[r2SCAN] CdTe (F-43m), Al on Cd's site at the Cd core of the 30° Shockley partial, Burgers vector 1/6⟨112⟩, line along ⟨110⟩, glide plane (111), core structure: glide set, unreconstructed, one defect per 18.5 Å of line (remark: not checked against measurements; includes the potential of a charged line, which depends on the cell): core-site defect level (+1/-1) above bulk E_v = 0.71 eV
[r2SCAN] GaP (F-43m, no. 216), arsenic replacing gallium at the phosphorus core of the Lomer edge dislocation, Burgers vector 1/2⟨110⟩, line along ⟨110⟩, glide plane (001), core structure: 5/7 ring, one defect per 15.4 Å of line (remark: not checked against measurements; the crystal between the cell's cores is strongly sheared): core-site defect level (0/-1) above bulk E_v = 1.04 eV, Fermi level above the bulk VBM at which the defect in the bulk changes between charge states +2 and +1 = 0.43 eV, Fermi level above the bulk VBM at which the defect in the bulk changes between charge states +1 and 0 = 0.87 eV
[r2SCAN] InP (F-43m, no. 216), As_In substitutional defect at a 30° Shockley partial with In core, Burgers vector 1/6⟨112⟩, line along ⟨110⟩, glide plane (111), core structure: glide set, with its core atoms paired along the line, one defect per 16.7 Å of line (remark: not checked against measurements): Fermi level above the bulk VBM at which the defect in the bulk changes between charge states +2 and +1 = 0.32 eV, Fermi level above the bulk VBM at which the defect in the bulk changes between charge states +1 and 0 = 0.64 eV
[r2SCAN] ZnS (F-43m), N on S's site at the S core of the 30° Shockley partial, Burgers vector 1/6⟨112⟩, line along ⟨110⟩, glide plane (111), core structure: glide set, unreconstructed, one defect per 15.2 Å of line (remark: not checked against measurements; includes the potential of a charged line, which depends on the cell): core-site defect level (+1/0) above bulk E_v = 1.19 eV, core-site defect level (0/-1) above bulk E_v = 1.55 eV
[HSE06 on r²SCAN geometries] GaSb (F-43m, no. 216), Be_Ga substitutional defect at a 30° Shockley partial with Ga core, Burgers vector 1/6⟨112⟩, line along ⟨110⟩, glide plane (111), core structure: glide set, with its core atoms paired along the line, one defect per 17.3 Å of line (remark: not checked against measurements; includes the potential of a charged line, which depends on the cell; an electronic state is unsure): core-site defect level (+1/-1) above bulk E_v = 0.28 eV
[r2SCAN] AsGa (F-43m, no. 216), substitutional Ni on the Ga site at the Ga core of a Lomer dislocation, Burgers vector 1/2⟨110⟩, line along ⟨110⟩, glide plane (001), core structure: 5/7 ring, one defect per 16.0 Å of line (remark: not checked against measurements; includes the potential of a charged line, which depends on the cell; the crystal between the cell's cores is strongly sheared): core-site defect level (+1/0) above bulk E_v = 0.32 eV, core-site defect level (0/-1) above bulk E_v = 0.32 eV
[r2SCAN] AlSb (F-43m), interstitial Cu at the Al core of the 30° Shockley partial, Burgers vector 1/6⟨112⟩, line along ⟨110⟩, glide plane (111), core structure: glide set, with its core atoms paired along the line, one defect per 17.5 Å of line (remark: not checked against measurements): Fermi level above the bulk VBM at which the defect in the bulk changes between charge states +1 and -1 = 1.04 eV
[r2SCAN] CSi (F-43m, no. 216), substitutional F on the C site at the C core of a Lomer dislocation, Burgers vector 1/2⟨110⟩, line along ⟨110⟩, glide plane (001), core structure: 5/7 ring, one defect per 12.3 Å of line (remark: not checked against measurements; an electronic state is unsure; the crystal between the cell's cores is strongly sheared): core-site defect level (+1/0) above bulk E_v = 1.32 eV, Fermi level above the bulk VBM at which the defect in the bulk changes between charge states +3 and +2 = 0.66 eV, Fermi level above the bulk VBM at which the defect in the bulk changes between charge states +2 and +1 = 0.87 eV
[r2SCAN] AlN (P63mc, no. 186), Mg_i at the mixed-type threading dislocation (b = a+c), b = (1/3)⟨11-23⟩, u = [0001], gliding on (1-100), lowest-energy core of those found, linear defect density 1/(10.0 Å) (remark: not checked against measurements): core-site defect level (+2/+1) above bulk E_v = 1.28 eV, core-site defect level (+1/0) above bulk E_v = 1.51 eV, core-site defect level (0/-2) above bulk E_v = 3.06 eV, Fermi level above the bulk VBM at which the defect in the bulk changes between charge states +2 and 0 = 4.13 eV, Fermi level above the bulk VBM at which the defect in the bulk changes between charge states 0 and -1 = 4.74 eV
[r2SCAN] C (Fd-3m, no. 227), N interstitial at the Lomer dislocation, Burgers vector 1/2⟨110⟩, line along ⟨110⟩, glide plane (001), core structure: 5/7 ring, one defect per 10.1 Å of line (remark: not checked against measurements; the crystal between the cell's cores is strongly sheared): core-site defect level (0/-1) above bulk E_v = 1.60 eV, Fermi level above the bulk VBM at which the defect in the bulk changes between charge states +1 and 0 = 0.21 eV, Fermi level above the bulk VBM at which the defect in the bulk changes between charge states 0 and -1 = 3.47 eV
[r2SCAN] AsB (F-43m, no. 216), Fe_B substitutional defect at a 30° Shockley partial with As core, Burgers vector 1/6⟨112⟩, line along ⟨110⟩, glide plane (111), core structure: glide set, with its core atoms paired along the line, one defect per 13.5 Å of line (remark: not checked against measurements): Fermi level above the bulk VBM at which the defect in the bulk changes between charge states +1 and 0 = 0.34 eV, Fermi level above the bulk VBM at which the defect in the bulk changes between charge states 0 and -1 = 0.47 eV, Fermi level above the bulk VBM at which the defect in the bulk changes between charge states -1 and -2 = 1.37 eV